HISS gives Sc6S5 (1 1 0) (#12) (slab thickness = 5.2 Å) a density of states within about 0.2 eV of the Fermi level of 0.457 states/eV per atom.
HSE gives the (001) surface of TaPt2 (I4/mmm) (4.2 Å film) a density of states within about 0.2 eV of the Fermi level of 0.874 states/eV per atom.
vdW-DF-cx gives Ti4Co3 (0001) (#176) (slab thickness = 10.5 Å) a density of states within about 0.2 eV of the Fermi level of 0.995 states/eV per atom.
LDA predicts that RhPdZnGa (1 1 0) (#99) (slab thickness = 8.6 Å) has a density of states within about 0.2 eV of the Fermi level of 0.361 states/eV per atom.
r²SCAN predicts that YSc2Cu (1 1 0) (#63) (slab thickness = 4.2 Å) has a density of states within about 0.2 eV of the Fermi level of 1.521 states/eV per atom.
r2SCAN+SOC gives Sr2Pd2Ga (#15) a density of states within about 0.2 eV of the Fermi level of 0.298 states/eV per atom.
GGA-PBEsol gives a thin film exposing the (010) face of Sr3PdCu (slab thickness of about 8 Å, indexed in the ordered cell, Sr atoms nearest the surface replaced with Ba) a density of states within about 0.2 eV of the Fermi level of 0.769 states/eV per atom.
HSE predicts that the (100) surface of ZrNi2Si2 (P4/nmm) (3.8 Å film) has a density of states within about 0.2 eV of the Fermi level of 0.316 states/eV per atom.
r2SCAN+SOC gives the (11-20) surface of La2AuZnSi2 (P-6m2) (4.3 Å film) a density of states within about 0.2 eV of the Fermi level of 0.846 states/eV per atom.
r2SCAN+D3(BJ) gives the (0001) surface of AuCu2Sn4 (R-3m) (8.9 Å film) a density of states within about 0.2 eV of the Fermi level of 0.405 states/eV per atom.
GGA-PBEsol gives a (001) film of ScTi3 (about 9 Å thick ({0001} on the underlying hexagonal axes)) a density of states within about 0.2 eV of the Fermi level of 1.499 states/eV per atom.
LDA predicts that MgZr2Ir3 (#123) has a density of states within about 0.2 eV of the Fermi level of 0.513 states/eV per atom.
v2-sregTM gives Ni5Ge (Cmmm) a density of states within about 0.2 eV of the Fermi level of 0.968 states/eV per atom, a spin polarisation near the Fermi level of -48.51 % and a largest spin moment on one atom of 0.379 μB.
GGA-PBEsol predicts that Fe7Ni3 (1 0 0) (#12) (slab thickness = 18.8 Å) has a density of states within about 0.2 eV of the Fermi level of 1.189 states/eV per atom, a spin polarisation near the Fermi level of -22.01 % and a largest spin moment on one atom of 2.902 μB.
HSE predicts that Sn4Bi2P (10-11) (#166) (slab thickness = 7.4 Å) (remark: doubtful) has a density of states within about 0.2 eV of the Fermi level of 0.377 states/eV per atom.
GGA-PBEsol predicts that perovskite LaVO3 (1 0 0) (#62) (slab thickness = 8.2 Å) (remark: not the ground state) has a density of states within about 0.2 eV of the Fermi level of 0.510 states/eV per atom, a spin polarisation near the Fermi level of 99.18 % and a largest spin moment on one atom of 1.493 μB.